Computed values

Task: estimate the LAK on r2SCAN geometries result for an H atom (neighbours Zn at 1.61 Å (which has 3 O), In at 2.03 Å (3 O); nearest O at 2.44 and 2.50 Å) at an O vacancy with one H 2.7 Å away (charge -1; as H on metal; the missing O was bonded to 2 In and 1 Ga; the metals nearest to the vacant site are In at 1.5 Å, Ga at 1.7 Å, In at 2.9 Å, Zn at 3.2 Å and In at 3.3 Å) in amorphous indium gallium zinc oxide with an atomic ratio of In:Ga:Zn = 3:1:1 (remark: such values missed their lab check, which had only other elements; a learned potential made the glass; metals trap two of the electrons, and in HSE06 such forms are almost never as stable as charge +1; includes a lasting rearrangement of the glass).
Answer: C_Q(²H) 0.056 MHz and asymmetry parameter η of the electric field gradient tensor 0.36

Task: estimate the LAK on r2SCAN geometries result for an H atom (of a hydroxyl; nearest O at 1.002 and 1.64 Å; its O has Zn at 2.08 Å (which has 4 O), In at 2.25 Å (5 O), In at 2.39 Å (6 O)) at interstitial H (charge -1; as a hydroxyl; nearest metals In at 2.6 Å, Zn at 2.6 Å, In at 2.6 Å, In at 2.9 Å and Zn at 2.9 Å) in amorphous In-Zn oxide (In:Zn = 1:1) (remark: such values missed their lab check, which had only other elements; a learned potential made the glass; metals trap two of the electrons, and in HSE06 such forms are almost never as stable as charge +1; includes a lasting rearrangement of the glass).
Answer: C_Q(²H) 0.184 MHz and asymmetry parameter η of the electric field gradient tensor 0.03

Q: What does DFT (r2SCAN) give for an H atom (neighbours Ga at 1.57 Å (which has 4 O); nearest O at 2.38 and 2.43 Å) at an O vacancy with one H 2.1 Å away (charge -1; as H on metal; the missing O was bonded to 3 Ga; the metals nearest to the vacant site are Ga at 1.4 Å, Ga at 1.6 Å, Ga at 2.2 Å, Ga at 3.2 Å and Ga at 3.6 Å) in amorphous-phase Ga2O3 (remark: such values missed their lab check, which had only other elements; a learned potential made the glass; metals trap two of the electrons)?
A: The C_Q(²H) is 0.079 MHz and the asymmetry parameter η of the electric field gradient tensor is 0.05.

Task: estimate the LAK on r2SCAN geometries result for an H atom (neighbours Zn at 1.64 Å (which has 3 O), Zn at 1.67 Å (4 O); nearest O at 2.63 and 2.77 Å) at interstitial H (charge -1; as H on metal; nearest metals Zn at 1.6 Å, Zn at 1.7 Å, Ga at 3.0 Å, Ga at 3.1 Å and Zn at 3.6 Å) in amorphous indium gallium zinc oxide with an atomic ratio of In:Ga:Zn = 1:1:4 (remark: such values missed their lab check, which had only other elements; a learned potential made the glass; usually not the lowest form at this charge).
Answer: C_Q(²H) 0.073 MHz and asymmetry parameter η of the electric field gradient tensor 0.34